Simulation summary

Sn2Hf5 (space group P-3m1, #164), (11-21) surface plane by r2SCAN => γ_surf 1.57 J m⁻²
Ru3Sm2Ge5 (space group P4/mnc, #128) by r2SCAN (remark: 4f moments left out) => net magnetization 0.00 μ_B/atom
Bi3LiSi2O9 (space group P2_1/c, #14), (021) surface plane by r2SCAN => γ_surf 0.40 J m⁻²
Mn2CaO4 marokite by HSE06, on the structure from r2SCAN, of the electrons alone, at long wavelengths => n_max − n_min 0.114, refr. index 2.186 [observed: refractive index = 2.07 (marokite, at 589 nm, least principal value)]
Zn3Ti3C (space group Fd-3m, #227), (331) surface plane by r2SCAN => γ_surf 2.23 J m⁻²
Y3SCl3 (space group R-3, #148) by r2SCAN+rVV10 => volume per atom 25.1 Å3/atom
Fe3Pt4Al (space group Pmmm), (112) surface by r2SCAN => DFT-r2SCAN adsorption energy of atomic oxygen -0.408 eV
Fe3MnSi8 (space group P4/mmm, #123) by r2SCAN => density ρ 4.99 g/cc, ΔE vs. competing phases 67 meV atom⁻¹, cohesion energy 4.75 eV atom⁻¹, N(EF) 0.33 per eV per atom
AgTlSe (space group Pnma, #62) by HSE06 => calculated minimum vertical gap between the valence and conduction bands 1.22 eV, bandgap calculated with spin–orbit coupling (SOC) 1.06 eV, density ρ 8.64 g/cc, ΔE vs. competing phases 9 meV atom⁻¹ [observed: density = 8.93 g/cm³ (TiNiSi type, X-ray diffraction)]
Rh15NiMn16Si16 (space group Cm, #8) by r2SCAN => E_f -0.71 eV atom⁻¹
Ta4C3N (space group Pm-3m) by r2SCAN => density ρ 14.63 g/cc, ΔE vs. competing phases 81 meV atom⁻¹, cohesion energy 8.21 eV atom⁻¹, N(EF) 0.33 per eV per atom
CrYO3 (space group Pnma, #62) by r2SCAN+U+rVV10 => shear modulus 107 GPa, elastic modulus (E) 275 GPa
RuHf7O16 (space group P1, #1) by r2SCAN => shear modulus 100 GPa, elastic modulus (E) 249 GPa
V3Ti (space group P4/nmm, #129), (001) surface plane by RPBE => RPBE molecular adsorption energy of CO2 -3.06 eV
LaAg(CO3)2 (space group C2/c) by r2SCAN+rVV10 => E_f -1.96 eV atom⁻¹
Rh2Si (space group I4/mcm), (101) surface by r2SCAN => work function 4.90 eV
SrB2 (space group P6/mmm) by r2SCAN => net magnetization 0.00 μ_B/atom
Cd2SnSiP4 (space group I-4) by DD-RSH-CAM with spin-orbit coupling => calculated DD-RSH-CAM minimum direct gap minus fundamental gap 0.00 eV
KNa2Sb (space group Fm-3m) by r2SCAN+rVV10 => density ρ 3.05 g/cc, ΔE vs. competing phases -18 meV atom⁻¹, cohesion energy 2.08 eV atom⁻¹
TaK3Se4 (space group I-43m, #217) by HSE06 => calculated minimum vertical gap between the valence and conduction bands 2.81 eV
wurtzite-derived MgGeN2 by the study of doping limits (r2SCAN, against HSE06's band edges) => n-type Fermi-level pinning position below the conduction band edge 0.73 eV, lowest Fermi level attainable by p-type doping, referenced to the VBM 1.15 eV
chalcopyrite AlCuTe2 by derived from HSE06, and from the study of doping limits (r2SCAN, against HSE06's band edges) => doping-limit window width 1.23 eV
Ta7Nb8IrC16 (space group P-1) by r2SCAN => shear modulus 199 GPa, elastic modulus (E) 492 GPa
CuYSi (space group P6_3/mmc, #194) by r2SCAN => √⟨v_F²⟩ 3.62 10⁵ m/s, ħω_p,a 3.16 eV, ħω_p,b 3.16 eV, plasma energy along the c direction 2.12 eV